Computed values

## MnRe3Ga4Si4 (I4mm), +1.5% uniaxial strain along [110]
r2SCAN meta-GGA results
theoretical band gap: 0.2 eV